Calculations on La2Zr2O5Te2 (I4/mmm, no. 139) (at 12 GPa) with DFT-r2SCAN yield a computed band gap of 0.95 eV.